Calculations on an S vacancy near the interface between amorphous Al2O3 and monolayer MoS2, Al2O3 on top (1.5 Å from interface 1, on the MoS2 monolayer side) with HISS (remark: one site in one model; a broken-symmetry spin state; the same calculation in HSE06 missed its lab check) yield an ε(0/-1) − E_VBM (monolayer MoS2) of 1.14 eV and an ε(-1/-2) − E_VBM (monolayer MoS2) of 1.97 eV. With HISS, we obtain for a Mo vacancy near the interface of a-HfO2 on single-layer MoS2 (interface 1, 3.0 Å into the single-layer MoS2, bonded to 6 S) (remark: one site in one model; a metastable level in HSE06; includes a wider rearrangement of the stack; the carrier is trapped on other atoms nearby; not converged with the cell's size; the same calculation in HSE06 missed its lab check) an ε(0/-1) − E_VBM (monolayer MoS2) of 1.74 eV. Calculations on an S vacancy with added 2 H near the interface of amorphous SiO2 on monolayer MoS2 (1.5 Å into the monolayer MoS2 from interface 1) with r²SCAN+rVV10 (remark: one site in one model; one charge is only metastable; includes a wider rearrangement of the stack; the same calculation in HSE06 missed its lab check) yield an ε(-1/-2) − E_VBM (monolayer MoS2) of 2.34 eV.